Simulation summary

crystal & case & method & remark & result \\
\hline
dicobalt hexacarbonyl tert-butylacetylene adsorbed on Ru(0001), with a full layer of H in fcc hollows & not dissociated, surface concentration 0.63E14 cm-2 & r2SCAN+rVV10 & - & net atoms-in-molecules (Bader) charge on the adsorbate -0.06 e; ΔΦ 0.12 eV \\
SiH3Cl adsorbed on bare Mo(110) & coverage 0.89 per nm², intact & r2SCAN+rVV10 & at best metastable, as a reacted form is lower in r2SCAN+rVV10 & net atoms-in-molecules (Bader) charge on the adsorbate -0.77 e; ΔΦ 0.14 eV \\
RuCp2 adsorbed on bare α-quartz SiO2(0001), closed by siloxane bridges & not dissociated, surface concentration 0.70E14 cm-2 & r2SCAN+rVV10 & - & net atoms-in-molecules (Bader) charge on the adsorbate 0.01 e; change in vacuum level on adsorption -0.03 eV \\